First-principles data

Sr3PO4N (#12); r2SCAN meta-GGA; net magnetic moment 0.00 μB per atom
PtTe (R-3m); r2SCAN+rVV10; net magnetic moment 0.00 μB per atom
W2AlB2 (#127); r2SCAN meta-GGA; net magnetic moment 0.00 μB per atom
RbCu2Si (#166); r2SCAN+rVV10; net magnetic moment 0.00 μB per atom
Ba2InNbO6 (Fm-3m); r2SCAN+rVV10; net magnetic moment 0.00 μB per atom
Sn17BSe35F (Cm); r2SCAN+rVV10; net magnetic moment 0.00 μB per atom
LiIr2Al (#225); r2SCAN meta-GGA; net magnetic moment 0.00 μB per atom
ScRuGe (P-62m); r2SCAN meta-GGA; net magnetic moment 0.00 μB per atom